rev-vdW-DF2 gives gaseous Ga2(C7H16NO)2(tBu)4 (C7H16NO has SMILES CC(C)(C)NCCC[O-]) (from the crystal with space group C2/c, 4 formula units per primitive cell, an ordered model of a disordered crystal) a total dipole moment μ_tot of 0.64 D, a Ga-O bond length (avg.) of 1.996 Å and a Ga-C bond length (avg.) of 2.032 Å.
ωB97X-D3(BJ) gives gaseous Ta(CH3CH(CH3)O)(N(CH3)2)4 a μ_tot of 0.96 D.
ωB97X-D3(BJ) gives gaseous MoO(acac)2(OH)2 (acac: acetylacetonate) a μ_tot of 6.46 D.
ωB97X-D3(BJ) gives gaseous In((CH3)3CNH)(CH3)2 a μ_tot of 0.31 D.
ωB97X-D3(BJ) gives gaseous Ga(C2H5)2Br a μ_tot of 2.95 D.
ωB97X-D3(BJ) gives gaseous Pt(CH3)2CpBr a μ_tot of 5.18 D.
rev-vdW-DF2 predicts that gaseous La(C12H24N3)3 (C12H24N3 has SMILES CC(C)N=C([N-]C(C)C)N1CCCCC1) (from the crystal with space group P-1, 2 formula units per primitive cell, hypothetical packing copied from the Ce analogue) has a total dipole moment μ_tot of 0.19 D and a La-N bond length (avg.) of 2.531 Å.
ωB97X-D3(BJ) predicts that gaseous SiH(CH3)2(OC(CH3)(O)) has a μ_tot of 1.04 D.
ωB97X-D3(BJ) gives gaseous Hf(OH)2Cl2 a μ_tot of 3.84 D.
ωB97X-D3(BJ) gives gaseous Ti(N(CH3)2)2(C2H5)Cp a μ_tot of 1.19 D.
ωB97X-D3(BJ) gives gaseous MoH(SiH2Cl)CpCl(CO)2 a μ_tot of 5.24 D.
ωB97X-D3(BJ) predicts that gaseous quintet CoH2(NH2)(PF3)3 (remark: a species has a lower, rearranged form; a species is a high-lying quintet, not what would really form) has a μ_tot of 2.97 D.
rev-vdW-DF2 gives gaseous Fe3(CO)9Te2 (from the crystal with space group P-1, 2 formula units per primitive cell) a total dipole moment μ_tot of 1.23 D, a minimum harmonic wave number of 13 cm-1, a Fe-C bond length (avg.) of 1.769 Å, a Fe-Te bond length (avg.) of 2.544 Å and a mean bridged Fe-Fe distance of 2.701 Å.
ωB97M-V without VV10//ωB97X-D3(BJ) predicts that gaseous PH2(hmds) (name: (bis(trimethylsilyl)amino)phosphine) has a μ_tot of 1.01 D.
ωB97X-D3(BJ) predicts that gaseous WH(GeH3)Cp2 has a μ_tot of 3.96 D.
rev-vdW-DF2 gives gaseous La(C12H19N2)3 (C12H19N2 has SMILES CC(C)N=C(C#CC1CC1)[N-]C(C)C) (from the crystal with space group P-1, 2 formula units per primitive cell, hypothetical packing copied from the Ho analogue, an ordered model of a disordered crystal) a total dipole moment μ_tot of 3.80 D and a La-N bond length (avg.) of 2.525 Å.
rev-vdW-DF2 predicts that gaseous GaC9H24N5, the monomer of Ga2(C5H12N3)2(NMe2)4 (C5H12N3 has SMILES CN(C)C(=[N-])N(C)C) (from the crystal with space group P-1, 2 formula units per primitive cell, hypothetical packing copied from the Al analogue, an ordered model of a disordered crystal) has a total dipole moment μ_tot of 2.50 D.
ωB97X-D3(BJ) predicts that gaseous V(SiH2ClO)Cl4 has a μ_tot of 1.93 D.
rev-vdW-DF2 predicts that gaseous InC6H16NO, the monomer of In2(dmae)2(Me)4 (from the crystal with space group Pna21) has a total dipole moment μ_tot of 4.40 D and a minimum harmonic wave number of 43 cm-1.
ωB97X-D3(BJ) gives gaseous RhH(EtCp)I(CO) a μ_tot of 5.40 D.
ωB97X-D3(BJ) predicts that gaseous Sn(NH2)2 has a μ_tot of 0.54 D.
ωB97X-D3(BJ) predicts that gaseous BBr(NH2)2 has a μ_tot of 3.07 D.
ωB97X-D3(BJ) gives gaseous Ir(CH3)4F2 a μ_tot of 4.05 D.
ωB97X-D3(BJ) gives gaseous MoH2(EtCp)(SiH3) a μ_tot of 2.45 D.
ωB97X-D3(BJ) predicts that gaseous Si(N(CH3)2)(OH)3 has a μ_tot of 0.92 D.
rev-vdW-DF2 gives gaseous Hf(C6H6NO)2(OiPr)2 (C6H6NO has SMILES Cc1cccc([O-])n1) (from the crystal with space group P21/c, 8 formula units per primitive cell, hypothetical packing copied from the Ti analogue) a total dipole moment μ_tot of 3.14 D, a Hf-O bond length (avg.) of 2.021 Å and a Hf-N bond length (avg.) of 2.347 Å.
rev-vdW-DF2 predicts that gaseous Ti(C10H18N2P)3 (C10H18N2P has SMILES CC(C)(C)c1n[n-]c(C(C)(C)C)p1) (from the crystal with space group P-1, 2 formula units per primitive cell, an ordered model of a disordered crystal) has a total dipole moment μ_tot of 0.07 D and a Ti-N bond length (avg.) of 2.045 Å.